{"compound": "Mg₂Ga(101̄0) surface", "space_group": "P6̄2m", "system": "20.1 Å thick layer", "method": "r²SCAN", "mean distance to the nearest neighbour [Å]": 2.815, "distance between the film's outermost nuclei [Å]": 18.44, "shortest distance between two atoms [Å]": 2.742}
{"compound": "Nb2WMo6", "space_group": "C2/m", "system": "(110) surface, 8.4 Å film", "method": "r²SCAN", "mean distance to the nearest neighbour [Å]": 2.595, "distance between the film's outermost nuclei [Å]": 7.538, "shortest distance between two atoms [Å]": 2.466}
{"compound": "CoPt2Ni", "space_group": "R-3m", "system": "(11-20) surface, 5.3 Å film", "method": "r²SCAN", "mean distance to the nearest neighbour [Å]": 2.506, "distance between the film's outermost nuclei [Å]": 3.976, "shortest distance between two atoms [Å]": 2.452}
{"compound": "HfPd₂Cu", "system": "(100)-oriented film, approximately 8 Å in thickness, {110}-oriented in the parent tetragonal frame, gold in place of the outermost copper", "method": "GGA-PBEsol", "mean distance to the nearest neighbour [Å]": 2.710, "height between the outermost atoms [Å]": 6.237, "distance from a replaced site to the nearest atom of the rest of the film [Å]": 2.827}